Calculated properties

We ran hybrid DFT (HSE06) on Be on Al's site next to Y on Al's site in wurtzite AlN (P63mc) (charge 0, spin 1/2, about C1 symmetry, nucleus: N with 1 Be at 1.79 Å and 3 Al at 1.88 to 1.89 Å, 2.61 Å from the atom with the most spin) and found that its principal ¹⁴N hyperfine value (smallest in size) is 9.20 MHz, its principal ¹⁴N hyperfine value (middle in size) is 9.23 MHz, its principal ¹⁴N hyperfine value (largest in size) is 33.7 MHz and its core-polarization part of the isotropic ¹⁴N hyperfine coupling is -7.93 MHz. When Fe on Ga's site next to interstitial N in wurtzite GaN (P63mc) (charge +2, spin 2, about C1 symmetry, nucleus: N with 1 N at 1.18 Å, 1 Fe at 2.04 Å and 1 Ga at 2.24 Å, part of the defect, 2.04 Å from the atom with the most spin) is calculated with hybrid DFT (HSE06) (remark: may be spin-contaminated), the principal ¹⁴N hyperfine value (smallest in size) is -3.08 MHz, the principal ¹⁴N hyperfine value (middle in size) is 5.26 MHz, the principal ¹⁴N hyperfine value (largest in size) is 5.34 MHz and the core-polarization part of the isotropic ¹⁴N hyperfine coupling is 3.08 MHz. We ran hybrid DFT (HSE06) on N on B's site in h-BN (P63/mmc) (at the measured lattice, charge -1, spin 1/2, about Cs symmetry, nucleus: N with 2 N at 1.42 Å, part of the defect and with the most spin) (remark: a lower, rearranged state exists) and found that its principal ¹⁴N hyperfine value (smallest in size) is 15.0 MHz, its principal ¹⁴N hyperfine value (middle in size) is 16.3 MHz, its principal ¹⁴N hyperfine value (largest in size) is 129 MHz and its core-polarization part of the isotropic ¹⁴N hyperfine coupling is -37.6 MHz.